First-principles data

r²SCAN predicts that Si3N4 (P63/m, no. 176) (isostructural with β-Si3N4, shear plane (11-20), shear direction [0001], remaining stresses relaxed) has a shortest Si–N bond length at peak stress among bonds present in the unstrained crystal of 1.7 Å and a d_max(Si–N) at peak stress over pairs that are neighbors at zero strain of 1.83 Å.